Computed values

a-InGaZnO (In:Ga:Zn = 3:2:1), O atom (bonded to 1 In and 2 Ga; 3.07 Å from the defect) at an O vacancy holding two H (charge +2; as one H on metal and a hydroxyl; the missing O was bonded to 2 In, 1 Ga and 1 Zn; nearest metals Zn at 1.8 Å, Ga at 1.9 Å, In at 2.8 Å, In at 2.8 Å and In at 3.2 Å) by HSE06 on r²SCAN geometries (remark: such values missed their lab check; a learned potential made the glass) => ¹⁷O quadrupole coupling C_Q (eQV_zz/h) 6.54 MHz
amorphous Ga-Zn-O with Ga:Zn = 1:1, O atom (bonded to 2 Ga and 1 Zn; 2.61 Å from the defect) at an O vacancy holding one H (charge +1; as H on metal; the missing O was bonded to 1 Ga and 3 Zn; nearest metals Zn at 2.0 Å, Zn at 2.0 Å, Ga at 2.1 Å, Zn at 2.1 Å and Ga at 3.2 Å) by HSE06 on r²SCAN geometries (remark: such values missed their lab check; a learned potential made the glass) => ¹⁷O quadrupole coupling C_Q (eQV_zz/h) 5.83 MHz
amorphous In-Ga-Zn oxide (In:Ga:Zn = 2:1:3), O atom (bonded to 3 In and 1 Zn; 2.61 Å from the defect) at interstitial H (charge -1; as H on metal; nearest metals Zn at 1.7 Å, Zn at 1.8 Å, Zn at 1.9 Å, Ga at 3.5 Å and In at 3.5 Å) by HSE06 on r²SCAN geometries (remark: such values missed their lab check; a learned potential made the glass; usually not the lowest form at this charge; includes a lasting rearrangement of the glass) => ¹⁷O quadrupole coupling C_Q (eQV_zz/h) 1.64 MHz
amorphous In-Zn oxide (In:Zn = 5:1), O atom (bonded to 4 In at 2.09 to 2.28 Å) (the higher in coupling of 2 such), defect-free, quenched sample 5 by HSE06 on r²SCAN geometries (remark: such values missed their lab check; a learned potential made the glass) => ¹⁷O quadrupole coupling C_Q (eQV_zz/h) 2.46 MHz
amorphous In-Zn oxide (In:Zn = 1:2), O atom (bonded to 4 In at 2.06 to 2.25 Å), defect-free, quenched sample 6 by DFT (r2SCAN) (remark: such values missed their lab check; a learned potential made the glass) => ¹⁷O quadrupole coupling C_Q (eQV_zz/h) -2.82 MHz, asymmetry η_Q of the quadrupole coupling tensor 0.79
amorphous Ga-Zn-O with Ga:Zn = 1:2, O atom (bonded to 4 Zn; to 3 Zn without the defect; 3.28 Å from the defect) at interstitial H (charge +1; as a hydroxyl; nearest metals Ga at 2.5 Å, Zn at 2.5 Å, Zn at 2.8 Å, Ga at 3.0 Å and Zn at 3.3 Å) by HSE06 on r²SCAN geometries (remark: such values missed their lab check; a learned potential made the glass; includes a lasting rearrangement of the glass) => ¹⁷O quadrupole coupling C_Q (eQV_zz/h) 2.45 MHz
a-InGaZnO (In:Ga:Zn = 5:1:6), O atom (bonded to 2 In and 1 Ga; 2.95 Å from the defect) at an O vacancy (charge +2; the missing O was bonded to 2 In and 2 Zn; nearest metals Zn at 2.2 Å, In at 2.2 Å, Zn at 2.6 Å, In at 2.6 Å and Ga at 3.3 Å) by LAK on r²SCAN geometries (remark: such values missed their lab check; a learned potential made the glass) => ¹⁷O quadrupole coupling C_Q (eQV_zz/h) 4.70 MHz
amorphous Ga-Zn-O with Ga:Zn = 1:5, O atom (bonded to 4 Zn; 3.55 Å from the defect) at interstitial H (charge +1; as a hydroxyl; nearest metals Zn at 2.5 Å, Ga at 2.5 Å, Zn at 2.5 Å, Zn at 2.6 Å and Zn at 2.7 Å) by HSE06 on r²SCAN geometries (remark: such values missed their lab check; a learned potential made the glass) => ¹⁷O quadrupole coupling C_Q (eQV_zz/h) -2.06 MHz
amorphous In-Zn-O with In:Zn = 1:3, O atom (bonded to 1 In and 3 Zn; 2.92 Å from the defect) at an O vacancy holding one H (charge +1; as H on metal; the missing O was bonded to 4 Zn; nearest metals Zn at 1.9 Å, Zn at 2.0 Å, Zn at 2.1 Å, Zn at 2.7 Å and Zn at 3.4 Å) by HSE06 on r²SCAN geometries (remark: such values missed their lab check; a learned potential made the glass) => ¹⁷O quadrupole coupling C_Q (eQV_zz/h) -2.14 MHz
amorphous In-Ga-Zn oxide (In:Ga:Zn = 10:1:1), O atom (bonded to 4 In at 2.11 to 2.42 Å), defect-free, quenched sample 6 by DFT (r2SCAN) (remark: such values missed their lab check; a learned potential made the glass) => ¹⁷O quadrupole coupling C_Q (eQV_zz/h) -2.33 MHz, asymmetry η_Q of the quadrupole coupling tensor 0.66
a-InGaZnO (In:Ga:Zn = 1:3:2), O atom (bonded to 3 Ga; 2.90 Å from the defect) at an O vacancy (charge 0; the missing O was bonded to 1 In and 2 Ga; nearest metals Ga at 1.8 Å, In at 1.8 Å, Ga at 2.8 Å, Ga at 3.3 Å and Zn at 3.3 Å) by HSE06 on r²SCAN geometries (remark: such values missed their lab check; a learned potential made the glass) => ¹⁷O quadrupole coupling C_Q (eQV_zz/h) 5.32 MHz
amorphous In-Zn-O with In:Zn = 2:1, O atom (bonded to 4 In at 2.11 to 2.28 Å) (the lower in coupling of 2 such), pristine, quenched model 4 by DFT (r2SCAN) (remark: such values missed their lab check; a learned potential made the glass) => ¹⁷O quadrupole coupling C_Q (eQV_zz/h) 1.79 MHz, asymmetry η_Q of the quadrupole coupling tensor 0.77